Computed values

We ran non-spin-polarized r²SCAN+rVV10//rev-vdW-DF2 in VASP on the reaction Ru(C2H5)* → Ru* + C2H5* on Ru(0001) (remark: the same calculation in rev-vdW-DF2 missed its lab check; these minima needn't be the lowest) and found that its activation barrier of the forward step, referenced to the local minimum just before the saddle point is 0.325 eV and its transition-state energy relative to the local minimum just after it on the reaction path is 0.080 eV. When the reaction Al(CH3)I* → AlI* + CH3* on γ-TiAl(110) is calculated with non-spin-polarized r²SCAN+rVV10//rev-vdW-DF2 (remark: the same calculation in rev-vdW-DF2 missed its lab check; these minima needn't be the lowest), the activation barrier of the forward step, referenced to the local minimum just before the saddle point is 0.410 eV and the transition-state energy relative to the local minimum just after it on the reaction path is 0.043 eV. When the reaction Ir(EtCp)* → Ir* + (EtCp)* on IrAl(110) is calculated with non-spin-polarized r²SCAN+rVV10//rev-vdW-DF2 (remark: the same calculation in rev-vdW-DF2 missed its lab check; these minima needn't be the lowest), the activation barrier of the forward step, referenced to the local minimum just before the saddle point is 0.941 eV and the transition-state energy relative to the local minimum just after it on the reaction path is 0.082 eV. We ran non-spin-polarized r²SCAN+rVV10//rev-vdW-DF2 in VASP on ring-opening reaction of cyclo[C(CHC)CHCHCHCH]* to adsorbed CHCHCHCHCCHC over Rh(111) (remark: the same calculation in rev-vdW-DF2 missed its lab check; these minima needn't be the lowest) and found that its activation barrier of the forward step, referenced to the local minimum just before the saddle point is 1.163 eV and its transition-state energy relative to the local minimum just after it on the reaction path is 0.954 eV. When the reaction CHCC* → CH* + C2* on Mo(321) is calculated with non-spin-polarized r²SCAN+rVV10//rev-vdW-DF2 (remark: the same calculation in rev-vdW-DF2 missed its lab check; these minima needn't be the lowest), the activation barrier of the forward step, referenced to the local minimum just before the saddle point is 0.235 eV and the transition-state energy relative to the local minimum just after it on the reaction path is 0.806 eV. We ran non-spin-polarized r²SCAN+rVV10//rev-vdW-DF2 on the reaction CH3NH2* → CH3NH* + H* on NbSi2(10-12) (remark: the same calculation in rev-vdW-DF2 missed its lab check; these minima needn't be the lowest) and found that its activation barrier of the forward step, referenced to the local minimum just before the saddle point is 0.959 eV and its transition-state energy relative to the local minimum just after it on the reaction path is 0.700 eV. We ran non-spin-polarized r²SCAN+rVV10//rev-vdW-DF2 on the reaction C2H4* → 2 CH2* on Al3Ti(110) (remark: the same calculation in rev-vdW-DF2 missed its lab check; these minima needn't be the lowest) and found that its activation barrier of the forward step, referenced to the local minimum just before the saddle point is 1.036 eV and its transition-state energy relative to the local minimum just after it on the reaction path is 1.368 eV. We ran non-spin-polarized r²SCAN+rVV10//rev-vdW-DF2 on the reaction SiH* → H* + Si* on CsCl-type RuSi(110) (remark: the same calculation in rev-vdW-DF2 missed its lab check; these minima needn't be the lowest) and found that its activation barrier of the forward step, referenced to the local minimum just before the saddle point is 0.193 eV and its transition-state energy relative to the local minimum just after it on the reaction path is 0.252 eV. When the reaction AlH2(N(CH3)3)* → AlH(N(CH3)3)* + H* on Al3Ta(110) is calculated with non-spin-polarized r²SCAN+rVV10//rev-vdW-DF2 (remark: the same calculation in rev-vdW-DF2 missed its lab check; these minima needn't be the lowest), the activation barrier of the forward step, referenced to the local minimum just before the saddle point is 0.505 eV and the transition-state energy relative to the local minimum just after it on the reaction path is 0.020 eV.